crystal & symmetry & method & result \\
\hline
Cu4 Sc1 Ti1 & P4/mmm & DFT (r2SCAN) & average Bader volume per Sc atom 10.6 Å3; average Bader volume per Ti atom 10.4 Å3; average Bader volume per Cu atom 15.7 Å3 \\
Ca1 Mn2 O6 & C2/m & hybrid DFT (HSE06) & computed band gap 1.8 eV \\
Br3 Cu1 Na1 Tl1 & P21/m & r2SCAN+rVV10 & electron effective mass m* 0.58 m0 \\
Ni4 Rh1 Ti1 & P6/mmm & DFT (r2SCAN) & volume per atom 12 Å^3/atom \\
F4 La1 Rb1 & P4/mmm & hybrid DFT (HSE06) & computed band gap 8.6 eV \\
BaNi5P2 & Immm & DFT (r2SCAN) & real part ε1 of the complex permittivity for 633 nm light 0.11; imaginary dielectric function ε2(633 nm) 16 \\
Ca2 Ga1 Pt3 Si4 & P-4m2 & DFT (r2SCAN) & interband ε2 at 3 eV 9.3; interband ε2 at 5 eV 7.8 \\
BaLa2In2O7 & P42/mnm & DFT (r2SCAN) & electron eff. mass (ab plane) 0.36 m0; electron mass parallel to the c-axis 0.73 m0 \\
Ag1 Au1 Te2 & Immm & r2SCAN+rVV10 & volume per atom 26 Å^3/atom \\
Ba1 Ga1 La1 O4 & P212121 & r2SCAN shifted to the HSE06 gap & photon energy hν at the 1 per micron onset of direct absorption 5.73 eV; computed absorption onset energy minus bandgap 0.07 eV; photon energy hν at the 10 per micron onset of direct absorption 6.27 eV; α at 589 nm (direct transitions only) 0.00 per μm; ideal PCE at 0.5 μm absorber thickness (direct transitions only) 0.0 % \\
Ra2MnWO6 & Fm-3m & r2SCAN+U shifted to the HSE06 gap & photon energy hν at the 10 per micron onset of direct absorption 4.90 eV; α at 589 nm (direct transitions only) 0.00 per μm; ideal PCE at 0.5 μm absorber thickness (direct transitions only) 0.4 % \\
Cu1 F5 Pb1 & C2/c & hybrid DFT (HSE06) & computed min. direct gap 1.49 eV; computed Eg (with SOC) 1.47 eV \\
Al2 Fe1 Ni9 & P4/mmm & DFT (r2SCAN) & CIE L* 86; a* value -2; b* 3; C* 4 \\
Cu1 Ir1 Pd1 S4 & Imma & DFT (r2SCAN) & DOS(EF) (with SOC) 0.13 per eV per atom \\
La1 Pd3 Pt2 & P6/mmm & DFT (r2SCAN) & average net Bader charge per La atom 1.75 e; average net Bader charge per Pd atom -0.20 e; average net Bader charge per Pt atom -0.58 e \\
C34H20 & C2 & r2SCAN+rVV10 shifted to the HSE06 gap & photon energy hν at the 1 per micron onset of direct absorption 2.90 eV; computed absorption onset energy minus bandgap 0.01 eV; photon energy hν at the 10 per micron onset of direct absorption 2.91 eV; α at 589 nm (direct transitions only) 0.00 per μm; ideal PCE at 0.5 μm absorber thickness (direct transitions only) 4.9 % \\